| Formula | Space group | System | measured | Theory | Remark | Result |
|---|---|---|---|---|---|---|
| CaTiS<sub>3</sub> (calcium titanium sulfide) | Pm-3m, No. 221 | - | - | LDA | - | mean atomic volume 20.0 Å3/atom |
| Ba<sub>2</sub>AgIn<sub>7</sub> | P-4m2, No. 115 | - | - | PBEsol | - | heat of formation -0.38 eV/atom |
| beta-magnesium pyrovanadate | - | (001) biaxial strain, ε = +1.5% | - | r2SCAN | - | total energy per atom referenced to zero strain 2.925 meV atom⁻¹; avg. in-plane stress (+ = tension) 2.484 GPa |
| TiCo<sub>5</sub>Pt<sub>4</sub> | P4/mmm, No. 123 | - | - | TM | - | reflectance R at λ = 589 nm 62.40 %; real part of the complex refractive index at 589 nm 2.838; optical constant k at λ = 589 nm 3.933; real part of the complex refractive index at 193 nm 1.289; optical constant k at λ = 193 nm 1.907 |
| Sr<sub>2</sub>Rh<sub>4</sub>CuSb<sub>3</sub> | P-4m2, No. 115 | - | - | SevenNet-l3i5 (machine-learned potential) | - | bulk elastic modulus 92 GPa |
| rock-salt cadmium monosulfide | Fm-3m, No. 225 | (111) biaxial strain, ε = +1.2% | unstrained CdS (hexagonal, P63mc): band gap = 2.42 eV | PBEsol | doubtful: the gap is so narrow that the bands may be crossed or inverted | computed direct band gap 1.605 eV |
| InAl<sub>6</sub>Sb<sub>7</sub> | R3, No. 146 | same cell size and shape as InGa<sub>6</sub>Sb<sub>7</sub> | - | r2SCAN | - | m<sub>e</sub>* 0.30 m_0 |
| Ni<sub>3</sub>Co | P6<sub>3</sub>/mmc, No. 194 | - | Ni3Co (Fm-3m): ordered moment = 1.9 μB (for Co, neutron diffraction) | r2SCAN | - | density of states within about 0.2 eV of the Fermi energy 1.270 states/eV per atom; spin polarization ratio near the Fermi energy -78.77 %; largest atomic spin magnetic moment 2.075 μ_B |